formula, symmetry, system, functional, "near-Fermi-level density of states (DOS, window half-width ≈ 0.2 eV) [states/eV per atom]"
Ru3Ir, P-3m1, -1% biaxial strain in the (11-20) plane, SCAN, 0.742